{"compound": "amorphous SiO₂ with 4.1×10¹⁴ OH/cm²", "system": "reaction O-[C5H15N2Si]* + HfCl4 → O-HfCl3* + [C5H15N2Si]Cl at a full inhibitor layer of tris(dimethylamino)(methyl)silane (bound by SiMe(NMe2)3 + H* → SiC5H15N2* + C2H7N; 1.4 per nm²), 10 Pa gas pressure, 1.45 nm² cell", "method": "transition-state theory on optB88-vdW//r²SCAN+rVV10", "remark": "not checked against measurements; an unconfirmed saddle; one patch of a glass that a learned potential made; other bonds change too; the slab has a lower form; with estimated vibrations", "log10 of the net rate per site in s⁻¹, ignoring competing reactions (150 °C)": -8.6, "log10 of the net rate per site in s⁻¹, ignoring competing reactions (250 °C)": -7.0, "log10 of the net rate per site in s⁻¹, ignoring competing reactions (350 °C)": -5.9}